At the hybrid DFT (HSE06) level, ScCuGe (#216) shows a theoretical band gap E_g of 0.00 eV.
At the DFT (r2SCAN) level, Sr₃ScInSb₄ (#9) shows a theoretical minimum vertical gap between the valence and conduction bands of 1.17 eV.
At the DFT (r2SCAN) level, Sr₂ZnGeS₅ (#64) shows a density ρ of 3.63 g/cc, a decomposition energy ΔE_d (compound minus competing phases) of 69 meV/atom and an atomization energy per atom of 4.06 eV per atom.
At the DFT (r2SCAN) level, Ti₂Co₃RhIn₂ (#224) shows a heat of formation of -0.39 eV per atom.
According to DFT (r2SCAN), YPtSn(010) (#62) has a surface formation energy of 1.25 J/m².
At the PBE0 level, Be₁₅Al₄O₂₁ (#8) shows a density ρ of 3.27 g/cc and a decomposition energy ΔE_d (compound minus competing phases) of 47 meV/atom.
According to r2SCAN+rVV10, Ga2SbAs (Pna21) has a density ρ of 5.52 g/cc, a decomposition energy ΔE_d (compound minus competing phases) of 26 meV/atom and an atomization energy per atom of 3.28 eV per atom.
At the DFT (r2SCAN) level, GdCo(103) (#141) shows a surface formation energy of 1.42 J/m².
According to DFT (r2SCAN), FeNiSi (Pnma) (no spin) has a heat of formation of -0.19 eV per atom.
At the r2SCAN+U level, CdMn₄O₅ (#82) shows a density ρ of 4.95 g/cc and a decomposition energy ΔE_d (compound minus competing phases) of 32 meV/atom.
According to r2SCAN+rVV10, Sr₂Sb(100) (#139) has a surface formation energy of 0.63 J/m².
At the r2SCANh level, Ba₁₃Se₉S₃ (#146) shows an average volume per atom of 37.2 Å^3/atom.
At the DFT (r2SCAN) level, CaAg₂HfO₄ (#57) shows a theoretical band gap E_g of 2.44 eV.
According to r2SCAN+U, CaTiP₂O₆ (#4) has a theoretical minimum vertical gap between the valence and conduction bands of 1.29 eV.
According to r2SCAN+rVV10, CoGa2VTe6 (R-3m) has a heat of formation of -0.33 eV per atom.
According to r2SCAN+rVV10, Eu(SH)Br (#186) has a heat of formation of -1.50 eV per atom.